Within rVV10, Bi2Se2Te (R3m) is found to have a G_Hill of 21.02 GPa, an aggregate Young's modulus Y (VRH) of 53.07 GPa, a relative total energy (Pm phase taken as zero) of -29.22 meV atom⁻¹ and a VRH Poisson's ratio of 0.262.
Sr3Ta2HfO9 (P-3m1) was studied in MACE-MPA-0 (machine-learned potential), where its G_Hill equals 72.07 GPa, its aggregate Young's modulus Y (VRH) equals 189.1 GPa, its C11 equals 256.2 GPa, its C12 equals 111.1 GPa, its C13 equals 132.9 GPa and its C33 equals 240.2 GPa.
CaIn2O4 (calcium indate) (I4/mmm) was studied in r²SCAN+D3(BJ) (remark: doubtful: the cell is unstable against strain in DFT), where its G_Hill equals 41.33 GPa, its aggregate Young's modulus Y (VRH) equals 113.2 GPa, its C11 equals 258.4 GPa, its C12 equals 45.26 GPa, its C13 equals 91.55 GPa and its C33 equals 358.6 GPa.
Within PET-OMat-S (machine-learned potential), Ta3V2CN4 (P3m1) is found to have a G_Hill of 205.0 GPa, an aggregate Young's modulus Y (VRH) of 506.7 GPa, a C11 of 598.4 GPa, a C12 of 167.9 GPa, a C13 of 152.2 GPa and a C33 of 749.6 GPa.